Computed values

According to r²SCAN-D4//PBE0-D3(BJ), the gas-phase reaction Ta2I10 → 2 TaI5 (remark: not checked against measurements) has a ΔH_diss(298 K) of 40.0 kJ mol⁻¹.
At the r²SCAN-D4//PBE0-D3(BJ) level, the gas-phase reaction [Ga(NEtMe)]2 → 2 Ga(NEtMe) (remark: not checked against measurements) shows an enthalpy of dissociation at 298 K of 89.3 kJ mol⁻¹.
According to PBE0-D3(BJ), the gas-phase reaction [ZnCl(SH)]2 → 2 ZnCl(SH) (remark: not checked against measurements) has an enthalpy of dissociation at 298 K of 103.1 kJ mol⁻¹ and a reaction entropy ΔSr (298 K, 1 bar) of 172 J/(mol K).
According to optB88-vdW//PBE0-D3(BJ), the gas-phase reaction Sc2Br6 → 2 ScBr3 (remark: not checked against measurements) has a ΔH_diss(298 K) of 186.5 kJ mol⁻¹.
According to r²SCAN-D4//PBE0-D3(BJ), the gas-phase reaction [Y(NHtBu)3]2 → 2 Y(NHtBu)3 (remark: not checked against measurements) has an enthalpy of dissociation at 298 K of 242.2 kJ mol⁻¹.
According to ωB97M(2)//PBE0-D3(BJ), the gas-phase reaction [Li(NMe2)]2 → 2 Li(NMe2) (remark: not checked against measurements) has an enthalpy of dissociation at 298 K of 230.4 kJ mol⁻¹.
At the ωB97M(2)//PBE0-D3(BJ) level, the gas-phase reaction [CuMe]2 → 2 CuMe (remark: not checked against measurements) shows an enthalpy of dissociation at 298 K of 128.1 kJ mol⁻¹.
According to CCSD(T)//PBE0-D3(BJ), the gas-phase reaction [Ca(OH)2]2 → 2 Ca(OH)2 (remark: not checked against measurements) has an enthalpy of dissociation at 298 K of 265.9 kJ mol⁻¹.
According to ωB97M(2)//PBE0-D3(BJ), the gas-phase reaction [BaF2]2 → 2 BaF2 (remark: not checked against measurements) has an enthalpy of dissociation at 298 K of 239.1 kJ mol⁻¹.
At the CCSD(T)//PBE0-D3(BJ) level, the gas-phase reaction [GaMe2(NEtMe)]2 → 2 GaMe2(NEtMe) (remark: not checked against measurements) shows an enthalpy of dissociation at 298 K of 196.6 kJ mol⁻¹.
According to PBE0-D3(BJ), the gas-phase reaction [Pb(OiPr)2]2 → 2 Pb(OiPr)2 (remark: not checked against measurements) has an enthalpy of dissociation at 298 K of 175.1 kJ mol⁻¹ and a reaction entropy ΔSr (298 K, 1 bar) of 232 J/(mol K).
At the CCSD(T)//PBE0-D3(BJ) level, the gas-phase reaction [SnBr2]2 → 2 SnBr2 shows an enthalpy of dissociation at 298 K of 105.1 kJ mol⁻¹.